Formula	Symmetry	System	Theory	Remark	Result
SiC	P63mc	interstitial Ni at the C core of the Frank partial of vacancy type, 4H polytype, Burgers vector 1/4[0001], line along ⟨11-20⟩, fault plane (0001), lowest core structure found, one defect per 12.3 Å of line	HSE06 on r²SCAN geometries	the same calculation in r2SCAN missed its lab check in Si; the clean core has a lower form, which was corrected for; the core shifts or is rebuilt, so it depends on the defects' spacing	E$_{b}$ to the dislocation (E$_{b}$ > 0 attractive), E$_{F}$ − E$_{VBM}$ = 0.74 eV 4.53 eV; E$_{b}$ to the dislocation (E$_{b}$ > 0 attractive), E$_{F}$ − E$_{VBM}$ = 2.27 eV 3.68 eV
Si	Fd$\bar{3}$m	Zr dopant on the Si lattice site at the Shockley partial with 90° between its line and Burgers vector, Burgers vector 1/6⟨112⟩, line along ⟨110⟩, glide plane (111), core structure: glide set, with the double-period reconstruction, one defect per 15.4 Å of line	HSE06 on r²SCAN geometries	the same calculation in r2SCAN missed its lab check	defect–dislocation interaction energy at defect charge q = 0, with attraction counted as positive 1.52 eV
InP	F-43m	Al on In's site at the P core of the 90° Shockley partial, Burgers vector 1/6⟨112⟩, line along ⟨110⟩, glide plane (111), core structure: glide set, with the double-period reconstruction, one defect per 16.7 Å of line	dielectric-dependent r²SCAN hybrid on r²SCAN geometries	the same calculation in r2SCAN missed its lab check in Si	defect–dislocation interaction energy at defect charge q = 0, with attraction counted as positive 0.19 eV
GaAs	F$\bar{4}$3m	Ni_i at the As core of the full 60° dislocation, Burgers vector 1/2⟨110⟩, line along ⟨110⟩, glide plane (111), core structure: glide set, with a 5/7 ring and a single period, one defect per 16.0 Å of line	DFT-r2SCAN	this method missed its lab check in Si	defect–dislocation interaction energy at defect charge q = 0, with attraction counted as positive 1.22 eV; defect–dislocation interaction energy at defect charge q = +1, with attraction counted as positive 1.31 eV